Computed values

Task: estimate the DFT-r2SCAN result for orthorhombic ZrV₃C [#62].
Answer: states at the Fermi level per eV per atom of its element (Zr 4d) 0.80, states at the Fermi level per eV per atom of its element (V 3d) 0.94 and states at the Fermi level per eV per atom of its element (C 2p) 0.15

Q: What does DFT-r2SCAN give for orthorhombic Bi₂₄V₂O₄₁ [#16]?
A: The energy above hull is 0.0 meV/atom, the cohesive energy is 4.14 eV/atom, the density is 8.81 g/cm³ and the formation energy with spin-orbit coupling is -1.293 eV/atom.

Q: What does DFT-HSE06 give for monoclinic La₂ZnMnO₆ [#14]?
A: The theoretical band gap is 3.48 eV.

Q: What does DFT-r2SCAN give for hexagonal FeCoP [#189]?
A: The mean Bader basin volume (Fe) is 9.4 Å³, the mean Bader basin volume (Co) is 9.9 Å³ and the mean Bader basin volume (P) is 12.8 Å³.

Q: What does DFT-r2SCAN give for tetragonal Sc₄AlGe₇ [#119]?
A: The states at the Fermi level per eV per atom of its element (Sc 3d) is 0.63, the states at the Fermi level per eV per atom of its element (Al 3p) is 0.39, the states at the Fermi level per eV per atom of its element (Ge 4s) is 0.028 and the states at the Fermi level per eV per atom of its element (Ge 4p) is 0.24.

Task: estimate the DFT-r2SCAN result for hexagonal CaLa₂Mg₆ [#191].
Answer: elastic constant (C11) 77.2 GPa, elastic constant (C12) 17.2 GPa, elastic constant (C13) 15.3 GPa, elastic constant (C33) 45.8 GPa and elastic constant (C44) 14.4 GPa

Task: estimate the r2SCAN+rVV10 result for orthorhombic Sc₃Sb₂Te [#71].
Answer: plasma frequency 3.64 eV, rms Fermi velocity 5.97 ×10⁵ m/s, resistivity times mean free path 22.6 ×10⁻¹⁶ Ω m², lowest plasma frequency 3.46 eV, highest plasma frequency 3.84 eV and resistivity times mean free path along best axis 20.9 ×10⁻¹⁶ Ω m²

Task: estimate the r2SCAN+rVV10 result for trigonal Li₂SrPbSb₂ [#164].
Answer: band centre from the valence band top (filled shells, Sb 5p) -1.58 eV

Task: estimate the r2SCAN+rVV10 result for tetragonal Cs₄Mg₃Cl₁₀ [#139].
Answer: energy above hull 7 meV/atom, cohesive energy 3.62 eV/atom and density 3.38 g/cm³

Q: What does r2SCAN+rVV10 give for trigonal AuInTe [#156]?
A: The plasma frequency is 5.96 eV, the rms Fermi velocity is 9.54 ×10⁵ m/s, the resistivity times mean free path is 14.9 ×10⁻¹⁶ Ω m², the lowest plasma frequency is 5.92 eV, the highest plasma frequency is 6.05 eV and the resistivity times mean free path along best axis is 13.8 ×10⁻¹⁶ Ω m².

Q: What does r2SCAN+U shifted to the HSE06 gap give for monoclinic CrV₃O₉ [#15]?
A: The refractive index at 589 nm (along b) is 2.17, the refractive index at 589 nm (at 22° from c) is 2.18 and the refractive index at 589 nm (at 58° from a) is 2.20.

Task: estimate the DFT-r2SCAN result for monoclinic LiLa₂SbO₆ [#14].
Answer: electron density of states mass 1.2 m_e, effective density of conduction states at 300 K 3.1e+19 per cm³, distance to the next conduction band 0.34 eV, hole mass 4.0 m_e, hole density of states mass 5.8 m_e and effective density of valence states at 300 K 3.5e+20 per cm³